BaAu2SnSe3S (P1) was studied in r²SCAN+SOC, where its SOC-induced valence-band spin splitting equals 25 meV, its valence-band spin-splitting coefficient α equals 0.31 eV Å, its energy separation of the spin-split conduction bands equals 5 meV and its linear spin-splitting coefficient of the conduction band equals 0.22 eV Å.
Within r²SCAN+SOC, rubidium bromate (R3m, #160) is found to have a SOC-induced valence-band spin splitting of 3 meV, a valence-band spin-splitting coefficient α of 0.07 eV Å, an energy separation of the spin-split conduction bands of 6 meV and a linear spin-splitting coefficient of the conduction band of 0.18 eV Å.
Within r²SCAN+SOC, KPb₂RbSb₂ (P3m1, #156) is found to have a SOC-induced valence-band spin splitting of 230 meV, an energy separation of the spin-split conduction bands of 370 meV and a linear spin-splitting coefficient of the conduction band of 2.0 eV Å.
Within r²SCAN+SOC, rock-salt AgCl (Fm-3m) is found to have a SOC-induced valence-band spin splitting of 0.00 meV, a valence-band spin-splitting coefficient α of 0.00 eV Å, an energy separation of the spin-split conduction bands of 0.00 meV and a linear spin-splitting coefficient of the conduction band of 0.00 eV Å.
Within r²SCAN+SOC, BCsS₂ (R3̄c, #167) is found to have a SOC-induced valence-band spin splitting of 0.00 meV, a valence-band spin-splitting coefficient α of 0.00 eV Å, an energy separation of the spin-split conduction bands of 0.00 meV and a linear spin-splitting coefficient of the conduction band of 0.00 eV Å.
C₅H₇N₉ (Pc, #7) was studied in r²SCAN+SOC, where its SOC-induced valence-band spin splitting equals 1 meV and its energy separation of the spin-split conduction bands equals 0.00 meV.
Within r²SCAN+SOC, CaO₇Rb₂Ta₂ (I4/mmm, #139) is found to have a SOC-induced valence-band spin splitting of 0.00 meV, a valence-band spin-splitting coefficient α of 0.00 eV Å, an energy separation of the spin-split conduction bands of 0.00 meV and a linear spin-splitting coefficient of the conduction band of 0.00 eV Å.
Within r²SCAN+SOC, LaVN3 (P1) is found to have a SOC-induced valence-band spin splitting of 0.00 meV, a valence-band spin-splitting coefficient α of 0.15 eV Å and an energy separation of the spin-split conduction bands of 5 meV.
BaCaMo₂O₈ (I4̄m2, #119) was studied in r²SCAN+SOC, where its SOC-induced valence-band spin splitting equals 0.00 meV and its energy separation of the spin-split conduction bands equals 0.00 meV.
Within r²SCAN+SOC, Br₈Cd₃Cu₂ (C2/m, #12) is found to have a SOC-induced valence-band spin splitting of 0.00 meV, a valence-band spin-splitting coefficient α of 0.00 eV Å, an energy separation of the spin-split conduction bands of 0.00 meV and a linear spin-splitting coefficient of the conduction band of 0.00 eV Å.
Within r²SCAN+SOC, Ca4BiSbO (I4mm) is found to have a SOC-induced valence-band spin splitting of 0.00 meV and an energy separation of the spin-split conduction bands of 0.00 meV.
KInCl3 (P-3) was studied in r²SCAN+SOC, where its SOC-induced valence-band spin splitting equals 0.00 meV, its valence-band spin-splitting coefficient α equals 0.00 eV Å, its energy separation of the spin-split conduction bands equals 0.00 meV and its linear spin-splitting coefficient of the conduction band equals 0.00 eV Å.
GeLaS₄Tl (P2₁/m, #11) was studied in r²SCAN+SOC, where its SOC-induced valence-band spin splitting equals 0.00 meV, its valence-band spin-splitting coefficient α equals 0.00 eV Å, its energy separation of the spin-split conduction bands equals 0.00 meV and its linear spin-splitting coefficient of the conduction band equals 0.00 eV Å.
NaNiPaSe₃ (Cmcm, #63) was studied in r²SCAN+SOC, where its SOC-induced valence-band spin splitting equals 0.00 meV, its valence-band spin-splitting coefficient α equals 0.00 eV Å, its energy separation of the spin-split conduction bands equals 0.00 meV and its linear spin-splitting coefficient of the conduction band equals 0.00 eV Å.
Br₈CsIn₃ (P3̄m1, #164) was studied in r²SCAN+SOC, where its SOC-induced valence-band spin splitting equals 0.00 meV, its valence-band spin-splitting coefficient α equals 0.00 eV Å, its energy separation of the spin-split conduction bands equals 0.00 meV and its linear spin-splitting coefficient of the conduction band equals 0.00 eV Å.
Within r²SCAN+SOC, BeLi₂O₄Pb (I4̄, #82) is found to have a SOC-induced valence-band spin splitting of 0.00 meV and an energy separation of the spin-split conduction bands of 0.00 meV.
C4H8Cl2O2Sn (P21/c) was studied in r²SCAN+SOC, where its SOC-induced valence-band spin splitting equals 0.00 meV, its valence-band spin-splitting coefficient α equals 0.00 eV Å, its energy separation of the spin-split conduction bands equals 0.00 meV and its linear spin-splitting coefficient of the conduction band equals 0.00 eV Å.
Within r²SCAN+SOC, C₆H₁₅N₃OP₂ (P3̄, #147) is found to have a SOC-induced valence-band spin splitting of 0.00 meV, a valence-band spin-splitting coefficient α of 0.00 eV Å, an energy separation of the spin-split conduction bands of 0.00 meV and a linear spin-splitting coefficient of the conduction band of 0.00 eV Å.
F₈HgNa₂Pb (P2/m, #10) was studied in r²SCAN+SOC, where its SOC-induced valence-band spin splitting equals 0.00 meV, its valence-band spin-splitting coefficient α equals 0.00 eV Å, its energy separation of the spin-split conduction bands equals 0.00 meV and its linear spin-splitting coefficient of the conduction band equals 0.00 eV Å.
C7H4BrF2NO (P212121) was studied in r²SCAN+SOC, where its SOC-induced valence-band spin splitting equals 8 meV and its energy separation of the spin-split conduction bands equals 0.00 meV.
Within r²SCAN+SOC, Ca₂InLiO₄ (P2/m, #10) is found to have a SOC-induced valence-band spin splitting of 0.00 meV, a valence-band spin-splitting coefficient α of 0.00 eV Å, an energy separation of the spin-split conduction bands of 0.00 meV and a linear spin-splitting coefficient of the conduction band of 0.00 eV Å.
scandium carbodiimide (C2/m, #12) was studied in r²SCAN+SOC, where its SOC-induced valence-band spin splitting equals 0.00 meV, its valence-band spin-splitting coefficient α equals 0.00 eV Å, its energy separation of the spin-split conduction bands equals 0.00 meV and its linear spin-splitting coefficient of the conduction band equals 0.00 eV Å.
bismuth diselenide (C2/m, #12) was studied in r²SCAN+SOC, where its SOC-induced valence-band spin splitting equals 0.00 meV, its valence-band spin-splitting coefficient α equals 0.00 eV Å, its energy separation of the spin-split conduction bands equals 0.00 meV and its linear spin-splitting coefficient of the conduction band equals 0.00 eV Å.
Within r²SCAN+SOC, AgAsS₂ (P2₁/c, #14) is found to have a SOC-induced valence-band spin splitting of 0.00 meV, a valence-band spin-splitting coefficient α of 0.00 eV Å, an energy separation of the spin-split conduction bands of 0.00 meV and a linear spin-splitting coefficient of the conduction band of 0.00 eV Å.
Within r²SCAN+SOC, PSF3 (P21/c) is found to have a SOC-induced valence-band spin splitting of 0.00 meV, a valence-band spin-splitting coefficient α of 0.00 eV Å, an energy separation of the spin-split conduction bands of 0.00 meV and a linear spin-splitting coefficient of the conduction band of 0.00 eV Å.
Within r²SCAN+SOC, NaSb₂F₇·H₂O (P2₁/c, #14) is found to have a SOC-induced valence-band spin splitting of 0.00 meV, a valence-band spin-splitting coefficient α of 0.00 eV Å, an energy separation of the spin-split conduction bands of 0.00 meV and a linear spin-splitting coefficient of the conduction band of 0.00 eV Å.
Within r²SCAN+SOC, Si(SO4)2 (C2/m) is found to have a SOC-induced valence-band spin splitting of 0.00 meV, a valence-band spin-splitting coefficient α of 0.00 eV Å, an energy separation of the spin-split conduction bands of 0.00 meV and a linear spin-splitting coefficient of the conduction band of 0.00 eV Å.
Within r²SCAN+SOC, AsF₅ORb₂ (I4mm, #107) is found to have a SOC-induced valence-band spin splitting of 0.00 meV and an energy separation of the spin-split conduction bands of 0.00 meV.
magnesium fluorotitanate (R3̄, #148) was studied in r²SCAN+SOC, where its SOC-induced valence-band spin splitting equals 0.00 meV, its valence-band spin-splitting coefficient α equals 0.00 eV Å, its energy separation of the spin-split conduction bands equals 0.00 meV and its linear spin-splitting coefficient of the conduction band equals 0.00 eV Å.
Within r²SCAN+SOC, yttrium sesquisulfide (C2/c, #15) is found to have a SOC-induced valence-band spin splitting of 0.00 meV, a valence-band spin-splitting coefficient α of 0.00 eV Å, an energy separation of the spin-split conduction bands of 0.00 meV and a linear spin-splitting coefficient of the conduction band of 0.00 eV Å.
Within r²SCAN+SOC, O₁₁Sr₆Ta₂ (P1, #1) is found to have a SOC-induced valence-band spin splitting of 0.00 meV and an energy separation of the spin-split conduction bands of 0.00 meV.
Within r²SCAN+SOC, Na3La5Cl18 (P-6) is found to have a SOC-induced valence-band spin splitting of 38 meV and an energy separation of the spin-split conduction bands of 0.00 meV.